Simulation summary

With PBEsol, we obtain for K4ZnP2 in R-3m ((0001) plane strained biaxially by +0.5%) a strain normal to the (0001) plane of -0.174 %.

With PBE+D3(BJ), we obtain for WMoS2Se2 in P-6m2 (+1.5% biaxial strain in the (0001) plane) a strain normal to the (0001) plane of -0.519 %.

Calculations on W2Mo2S5Se3 in P3m1 ((0001) plane strained biaxially by +2.4%) with r2SCAN+D3(BJ) yield a strain normal to the (0001) plane of -0.963 %.

Calculations on CoPt3Al6 in P3m1 ((0001) plane strained biaxially by +2.4%) with PBEsol yield a strain normal to the (0001) plane of -1.530 %.

With r2SCAN, we obtain for HfMo3N4 in P-3m1 (-3% biaxial strain in the (0001) plane) a strain normal to the (0001) plane of 1.768 %.

Calculations on Sc2Ge2Te5 in P-3m1 ((0001) plane strained biaxially by +3%) with rev-vdW-DF2 yield a strain normal to the (0001) plane of -2.151 %.

Calculations on NbWSe2Te2 in P3m1 ((0001) plane strained biaxially by -1.5%) with rev-vdW-DF2 yield a strain normal to the (0001) plane of 0.648 %.

Calculations on CdNiSe2 in R3m ((0001) plane strained biaxially by +0.8%) with PBE yield a strain normal to the (0001) plane of -0.670 %.

Calculations on GeBi2Sb2Te7 in P3m1 (-1.6% biaxial strain in the (0001) plane) with rev-vdW-DF2 yield a strain normal to the (0001) plane of 1.722 %.

With PBE+D3(BJ), we obtain for MoSeTe in P-6m2 (+1% biaxial strain in the (0001) plane) a strain normal to the (0001) plane of -0.434 %.

Calculations on Cs2In2Br3F3 in R3m ((0001) plane strained biaxially by +1.2%) with LDA yield a strain normal to the (0001) plane of -0.918 %.

Calculations on NbMoSSe3 in P3m1 ((0001) plane strained biaxially by -0.5%) with rev-vdW-DF2 yield a strain normal to the (0001) plane of 0.191 %.

Calculations on Zr2AlN MAX phase ((0001) plane strained biaxially by +1%) with PBE yield a strain normal to the (0001) plane of -0.703 %.

With LDA, we obtain for Mg2ZnO3 in P3m1 (-0.8% biaxial strain in the (0001) plane) a strain normal to the (0001) plane of 1.043 %.

With rev-vdW-DF2, we obtain for PbGe2SnTe5 in P3m1 (-1% biaxial strain in the (0001) plane) a strain normal to the (0001) plane of 1.225 %.

With PBEsol, we obtain for ilmenite sodium antimonate ((0001) plane strained biaxially by -1%) a strain normal to the (0001) plane of 0.616 %.